First-principles data

Task: estimate the r²SCAN+U+rVV10 result for NiGa2Cl8 (C2/c).
Answer: electron density of states mass 18 m_e, effective density of conduction states at 300 K 1.9e+21 per cm³, distance to the next conduction band of its spin 0.00 eV, hole mass 9.6 m_e, hole density of states mass 7.8 m_e and effective density of valence states at 300 K 5.4e+20 per cm³

Q: What does DFT (r2SCAN) give for K2GeTeO6 (R3)?
A: The electron density of states mass is 0.53 m_e, the effective density of conduction states at 300 K is 9.7e+18 per cm³, the distance to the next conduction band is 2.92 eV, the hole mass is 9.9 m_e, the hole density of states mass is 25 m_e and the effective density of valence states at 300 K is 3.2e+21 per cm³.

Task: estimate the r²SCAN+U+rVV10 result for FeBrCl2 (Imma).
Answer: electron density of states mass 6.6 m_e, effective density of conduction states at 300 K 4.2e+20 per cm³, distance to the next conduction band of its spin 0.18 eV, hole mass 1.2 m_e, hole density of states mass 2.8 m_e and effective density of valence states at 300 K 1.2e+20 per cm³

Q: What does r²SCAN+rVV10 give for ScBiS2 (P1)?
A: The electron density of states mass is 1.3 m_e, the effective density of conduction states at 300 K is 3.7e+19 per cm³, the distance to the next conduction band is 0.35 eV, the hole mass is 0.25 m_e, the hole density of states mass is 0.70 m_e and the effective density of valence states at 300 K is 1.5e+19 per cm³.

Q: What does r²SCAN+rVV10 give for Hg2LiBr5 (P1)?
A: The electron density of states mass is 0.59 m_e, the effective density of conduction states at 300 K is 1.1e+19 per cm³, the distance to the next conduction band is 1.43 eV, the hole mass is 2.9 m_e, the hole density of states mass is 8.4 m_e and the effective density of valence states at 300 K is 6.1e+20 per cm³.

Task: estimate the r²SCAN+rVV10 result for C7H6N2O5 (Cc).
Answer: electron density of states mass 18 m_e, effective density of conduction states at 300 K 1.9e+21 per cm³, distance to the next conduction band 0.00 eV, hole mass 19 m_e, hole density of states mass 18 m_e and effective density of valence states at 300 K 2e+21 per cm³

Task: estimate the DFT (r2SCAN) result for HoPrS3 (Cmcm).
Answer: electron density of states mass 0.56 m_e, effective density of conduction states at 300 K 1.1e+19 per cm³, distance to the next conduction band 0.81 eV, hole mass 0.74 m_e, hole density of states mass 0.85 m_e and effective density of valence states at 300 K 2e+19 per cm³

Q: What does r²SCAN+rVV10 give for LiIn4Cl5 (I4/m)?
A: The electron density of states mass is 0.29 m_e, the effective density of conduction states at 300 K is 3.8e+18 per cm³, the distance to the next conduction band is 0.78 eV, the hole mass is 1.7 m_e, the hole density of states mass is 4.2 m_e and the effective density of valence states at 300 K is 2.1e+20 per cm³.

Task: estimate the r²SCAN+rVV10 result for EuK6I8 (Fm-3m).
Answer: electron density of states mass 0.24 m_e, effective density of conduction states at 300 K 2.9e+18 per cm³, distance to the next conduction band of its spin 0.08 eV, distance to the conduction bottom of the other spin 0.05 eV, hole density of states mass 36 m_e and effective density of valence states at 300 K 5.4e+21 per cm³

Q: What does DFT (r2SCAN) give for TiGa2O5 (P2_1)?
A: The electron density of states mass is 2.7 m_e, the effective density of conduction states at 300 K is 1.1e+20 per cm³, the distance to the next conduction band is 0.13 eV, the hole mass is 2.3 m_e, the hole density of states mass is 2.5 m_e and the effective density of valence states at 300 K is 1e+20 per cm³.

Q: What does r²SCAN+rVV10 give for K2NaTlCl6 (P21/c)?
A: The electron density of states mass is 0.98 m_e, the effective density of conduction states at 300 K is 2.4e+19 per cm³, the distance to the next conduction band is 0.32 eV, the hole mass is 7.5 m_e, the hole density of states mass is 8.9 m_e and the effective density of valence states at 300 K is 6.7e+20 per cm³.

Task: estimate the r²SCAN+rVV10 result for HfAg3TlTe4 (P-43m).
Answer: electron density of states mass 1.4 m_e, effective density of conduction states at 300 K 4.2e+19 per cm³, distance to the next conduction band 0.46 eV, hole mass 0.70 m_e, hole density of states mass 2.1 m_e and effective density of valence states at 300 K 7.8e+19 per cm³

Q: What does DFT (r2SCAN) give for IrRhTi2As2 (Pm)?
A: The electron density of states mass is 1.4 m_e, the effective density of conduction states at 300 K is 4e+19 per cm³, the distance to the next conduction band is 0.00 eV, the hole mass is 0.80 m_e, the hole density of states mass is 2.5 m_e and the effective density of valence states at 300 K is 1e+20 per cm³.

Q: What does r²SCAN+rVV10 give for C7H13BCl3NTi (P2_1)?
A: The electron density of states mass is 22 m_e, the effective density of conduction states at 300 K is 2.7e+21 per cm³, the distance to the next conduction band is 0.00 eV, the hole mass is 9.4 m_e, the hole density of states mass is 11 m_e and the effective density of valence states at 300 K is 8.6e+20 per cm³.

Task: estimate the DFT (r2SCAN) result for BiLi6RbO6 (R-3m).
Answer: electron density of states mass 0.53 m_e, effective density of conduction states at 300 K 9.6e+18 per cm³, distance to the next conduction band 4.55 eV, hole mass 1.7 m_e, hole density of states mass 4.3 m_e and effective density of valence states at 300 K 2.3e+20 per cm³

Q: What does DFT (r2SCAN) give for Au2RbF7 (C2/c)?
A: The electron density of states mass is 11 m_e, the effective density of conduction states at 300 K is 9e+20 per cm³, the distance to the next conduction band is 0.06 eV, the hole mass is 4.9 m_e, the hole density of states mass is 4.9 m_e and the effective density of valence states at 300 K is 2.7e+20 per cm³.

Task: estimate the r²SCAN+rVV10 result for CeLi2Cl6 (P-31c).
Answer: electron density of states mass 48 m_e, effective density of conduction states at 300 K 8.3e+21 per cm³, distance to the next conduction band 0.00 eV, hole mass 4.4 m_e, hole density of states mass 8.6 m_e and effective density of valence states at 300 K 6.4e+20 per cm³

Q: What does DFT (r2SCAN) give for CaEuCN2Cl2 (Cm)?
A: The electron density of states mass is 2.3 m_e, the effective density of conduction states at 300 K is 8.7e+19 per cm³, the distance to the next conduction band of its spin is 0.45 eV, the distance to the conduction bottom of the other spin is 0.31 eV, the hole density of states mass is 22 m_e and the effective density of valence states at 300 K is 2.5e+21 per cm³.

Task: estimate the r²SCAN+U result for ScNiCsF6 (Imma).
Answer: electron density of states mass 15 m_e, effective density of conduction states at 300 K 1.4e+21 per cm³, distance to the next conduction band of its spin 0.00 eV, hole mass 5.3 m_e, hole density of states mass 9.2 m_e and effective density of valence states at 300 K 7e+20 per cm³

Q: What does r²SCAN+rVV10 give for LiK3Se2 (Ibam)?
A: The electron density of states mass is 0.32 m_e, the effective density of conduction states at 300 K is 4.6e+18 per cm³, the distance to the next conduction band is 1.24 eV, the hole mass is 4.4 m_e, the hole density of states mass is 9.8 m_e and the effective density of valence states at 300 K is 7.7e+20 per cm³.

Q: What does DFT (r2SCAN) give for U2Ba3P2O5 (I4/mmm)?
A: The electron density of states mass is 3.7 m_e, the effective density of conduction states at 300 K is 1.8e+20 per cm³, the distance to the next conduction band of its spin is 0.00 eV, the hole mass is 0.70 m_e, the hole density of states mass is 2.7 m_e and the effective density of valence states at 300 K is 1.1e+20 per cm³.

Task: estimate the r²SCAN+rVV10 result for Bi2AgSbS6 (R3).
Answer: electron density of states mass 2.7 m_e, effective density of conduction states at 300 K 1.1e+20 per cm³, distance to the next conduction band 1.27 eV, hole mass 1.0 m_e, hole density of states mass 4.0 m_e and effective density of valence states at 300 K 2e+20 per cm³

Q: What does DFT (r2SCAN) give for USrRa2O6 (P2_1/c)?
A: The electron density of states mass is 42 m_e, the effective density of conduction states at 300 K is 6.8e+21 per cm³, the distance to the next conduction band is 0.00 eV, the hole mass is 3.8 m_e, the hole density of states mass is 7.9 m_e and the effective density of valence states at 300 K is 5.6e+20 per cm³.

Q: What does r²SCAN+rVV10 give for Rb2(C6HO4Cl2)2(C6H2O4Cl2)·6H2O (P-1)?
A: The electron density of states mass is 12 m_e, the effective density of conduction states at 300 K is 1e+21 per cm³, the distance to the next conduction band is 0.07 eV, the hole mass is 3.7 m_e, the hole density of states mass is 5.8 m_e and the effective density of valence states at 300 K is 3.5e+20 per cm³.

Task: estimate the r²SCAN+rVV10 result for C2H8N4O6Zn (P-1).
Answer: electron density of states mass 12 m_e, effective density of conduction states at 300 K 1e+21 per cm³, distance to the next conduction band 0.14 eV, hole mass 13 m_e, hole density of states mass 15 m_e and effective density of valence states at 300 K 1.5e+21 per cm³

Q: What does r²SCAN+rVV10 give for C10H15Br2N3Zn (P-1)?
A: The electron density of states mass is 3.7 m_e, the effective density of conduction states at 300 K is 1.7e+20 per cm³, the distance to the next conduction band is 0.18 eV, the hole mass is 4.9 m_e, the hole density of states mass is 5.8 m_e and the effective density of valence states at 300 K is 3.5e+20 per cm³.

Q: What does r²SCAN+rVV10 give for VKRb2S4 (Pmmn)?
A: The electron density of states mass is 1.8 m_e, the effective density of conduction states at 300 K is 5.9e+19 per cm³, the distance to the next conduction band is 0.12 eV, the hole mass is 1.3 m_e, the hole density of states mass is 2.4 m_e and the effective density of valence states at 300 K is 9.3e+19 per cm³.

Task: estimate the r²SCAN+rVV10 result for Hg2NaCs3Cl8 (P-3m1).
Answer: electron density of states mass 0.57 m_e, effective density of conduction states at 300 K 1.1e+19 per cm³, distance to the next conduction band 0.51 eV, hole mass 3.3 m_e, hole density of states mass 6.4 m_e and effective density of valence states at 300 K 4.1e+20 per cm³

Task: estimate the DFT (r2SCAN) result for Rh3Tl2LiF12 (R-3m).
Answer: electron density of states mass 18 m_e, effective density of conduction states at 300 K 2e+21 per cm³, distance to the next conduction band 0.00 eV, hole mass 6.3 m_e, hole density of states mass 5.9 m_e and effective density of valence states at 300 K 3.6e+20 per cm³

Q: What does r²SCAN+rVV10 give for CHF2KO4S2 (P2_1/c)?
A: The electron density of states mass is 8.6 m_e, the effective density of conduction states at 300 K is 6.3e+20 per cm³, the distance to the next conduction band is 0.00 eV, the hole mass is 25 m_e, the hole density of states mass is 18 m_e and the effective density of valence states at 300 K is 1.9e+21 per cm³.

Q: What does r²SCAN+rVV10 give for SmKGeSe4 (P2_1)?
A: The electron density of states mass is 3.4 m_e, the effective density of conduction states at 300 K is 1.6e+20 per cm³, the distance to the next conduction band is 0.25 eV, the hole mass is 0.75 m_e, the hole density of states mass is 1.6 m_e and the effective density of valence states at 300 K is 5.3e+19 per cm³.

Task: estimate the DFT (r2SCAN) result for LuPb4Sb3O13 (R3m).
Answer: electron density of states mass 0.34 m_e, effective density of conduction states at 300 K 5e+18 per cm³, distance to the next conduction band 1.42 eV, hole mass 3.1 m_e, hole density of states mass 11 m_e and effective density of valence states at 300 K 8.7e+20 per cm³